Simulation summary

| Crystal | Symmetry | Case | Functional | Remark | Result |
|---|---|---|---|---|---|
| pristine amorphous InGaZnO$_4$ | - | etch step *ZnF + HF(g) → *ZnF-F + H (on 1 O) (HF splitting its H-F bond; once the site has reacted with 1 HF), at a site with one Zn that starts bonded to F at 1.96, O at 1.96, O at 1.98 and O at 2.04 Å, 1.16 nm² cell | r²SCAN+rVV10 | one patch of a glass that a learned potential made; the reference surface relaxed to a lower form | length of the new Zn-F bond in the product 1.91 Å |
| WCl$_6$ on fluorinated monoclinic HfO$_2$($\bar{1}$11) with 18.3 F/nm² | - | associative (non-dissociative) adsorption at 0.76 nm⁻² | rev-vdW-DF2//r²SCAN+rVV10 | not checked against measurements; the surface is metastable, as it has a lower form | adsorption energy (negative if bound) -0.39 eV |
| V_N at a (21$\bar{3}$0) 180° domain wall in wurtzite AlN | - | IDB* model, kink interval 2½ cells, step mechanism: kink motion, charge: +3, wall area per defect: 123 Å² | LDA on r²SCAN+rVV10 geometries | not checked against measurements | barrier for the same area of wall without the defect 1.448 eV |
| ZnBr$_2$ (zinc bromide) | No. 142 | - | RPBE//rev-vdW-DF2 | not checked against measurements | harmonic enthalpy of formation at 298 K (from solid Zn and Br2 gas at 1 bar) -0.895 eV/atom |
| gaseous GaH3(thf) | - | thf: tetrahydrofuran | PBE0-D3(BJ) | - | Ga-H distance (centre to ligand) 1.561 Å; Ga-O distance (centre to ligand) 2.124 Å; intrinsic atomic orbital charge on the central Ga 0.34 e; Bader charge on the central Ga 1.24 e |
| bare bixbyite In2O3(111) | - | reaction InCl3(NMe3)2* + 3 H* (on O) → In vacancy holding 3 H + InCl3(NMe3)2(g) at a top In atom (originally bonded to 5 O), 1.78 nm² cell | ωB97M-V//r²SCAN+rVV10 | not checked against measurements; a state may be metastable | desorption energy of the etch product 1.71 eV |
| SiH$_3$SiH$_2$SiH$_2$ dissociation into SiH$_2$SiH$_2$ and SiH$_3$ on the Ni-terminated (100) surface of δ-Ni$_2$Si (lattice axes b < a < c) | - | - | harmonic transition-state theory on rev-vdW-DF2 | this method missed its lab check on barriers; an adsorbate has partly split; an earlier saddle may be higher | log10 of the forward rate constant in s⁻¹ (200 °C) 10.9; log10 of the forward rate constant in s⁻¹ (300 °C) 11.2; log10 of the forward rate constant in s⁻¹ (400 °C) 11.4 |
| ZrSi2-type LuGe$_2$ | - | DFT-r2SCAN optimised structure, c$_0$ < a$_0$ < b$_0$ | LAK + Boltzmann transport with a constant mean free path | not checked against measurements | transverse orbital magnetoresistance Δρ/ρ (averaged over three axes, with field times mean free path at 100 T nm) 1.9 %; transverse orbital magnetoresistance Δρ/ρ (averaged over three axes, with field times mean free path at 1000 T nm) 46 %; longitudinal orbital magnetoresistance Δρ/ρ (averaged over three axes, with field times mean free path at 100 T nm) 0.90 %; longitudinal orbital magnetoresistance Δρ/ρ (averaged over three axes, with field times mean free path at 1000 T nm) 19 % |
| wurtzite GaN with Be on 8.33% of the cation sites and O on 8.33% of the anion sites | - | stress-free, one quasi-random Ga44Be4N44O4 cell | r²SCAN | not checked against measurements | electromechanical coupling kt² 2.4 % |
| isolated S⁰–Rh⁰ atom pair | - | different orbitals for different spins, lowest state found | scalar-relativistic PBE0 | unlike r2SCAN's | net number of unpaired spins (0.9 Å apart) 1 |
| OH- and H-passivated Si(100)-2×1 (one of each per dimer, OH lining one side of the row and H the other) | - | O atom (in a molecule with no bond to the surface; bonded to H and C; donating an H bond to O) of intact adsorbed HCOOH, adsorbed at an areal density of 0.85/nm² | r²SCAN on r²SCAN+rVV10 geometries | at best metastable, as a reacted form is lower; less sure, as electrons probably drifted into a level that the hole pulls down | Bader charge of O (with the core hole, counting its charge) -0.72 e; adsorbate's gain of Bader electrons with the core hole (which overstates the charge transfer) 0.18 |
| bare Ru(0001) | - | reaction Ru(PhEt)(Et-chd) → Ru(PhEt)* + Et-chd* (Ru(PhEt)(Et-chd) = (1-ethyl-1,4-cyclohexadiene)(ethylbenzene)ruthenium) at a full inhibitor layer of ethanol (bound by EtOH → C2H5O* + ½ H2; 5.7 per nm²), 1.57 nm² cell, gas at 10 Pa | transition-state theory on r²SCAN+rVV10 | not checked against measurements; from a constrained structure, not a true saddle; the inhibitors move aside, over an unknown barrier; with estimated vibrations | log10 of the prefactor of the reaction from the adsorbed state in s⁻¹ (250 °C) 15.0; log10 of the rate constant of the reaction from the adsorbed state in s⁻¹ (250 °C) -31.8 |